DFT results

SevenNet-l3i5 (machine-learned potential) gives PdNiSn4 (space group P4/mmm) a cell volume per atom of 22.1 A^3/atom.
r2SCAN gives AlInBi4Se8 (space group P2/m) (+2% uniaxial strain along [100]) a cell parameter a of 7.725 Å, a b of 3.845 Å, a unit cell dimension c of 13.06 Å, a ρ of 6.891 g/cc, an average nearest-neighbor distance ⟨dNN⟩ of 2.713 Å and a shortest In–neighbor distance in the first coordination shell of 2.754 Å.
r2SCAN predicts that VCu3 (space group P63/mmc) (on the lattice of VPd3) has an average nearest-neighbor distance ⟨dNN⟩ of 2.672 Å and a mean distance between the copper site and the 12 closest atoms of 2.730 Å.
LDA gives Pt2PdMn3 (space group P3m1) (remark: not the ground state) an average DOS within approximately ±0.2 eV of the Fermi level of 1.277 states/eV per atom, a spin polarization near the Fermi level of 22.24 % and a maximum local spin moment of 3.483 μB.